Simulation summary

Q: What does PET-MAD give for the (114) surface of Pd4Cu3Si (space group I4/mmm)?
A: The MLIP molecular adsorption energy of CH4 (MLIP-relaxed structures) is -0.19 eV.

Q: What does PET-MAD give for the (111) surface of L12 Pt3Co?
A: The MLIP molecular adsorption energy of CH4 (MLIP-relaxed structures) is -0.14 eV.

Task: estimate the PET-MAD result for the (100) surface of monoclinic AcAs5 (space group P2_1/m).
Answer: MLIP molecular adsorption energy of CH4 (MLIP-relaxed structures) -0.45 eV

Task: estimate the PET-MAD result for the (100) surface of AlV3O9 (space group C2/c).
Answer: MLIP molecular adsorption energy of CH4 (MLIP-relaxed structures) -0.35 eV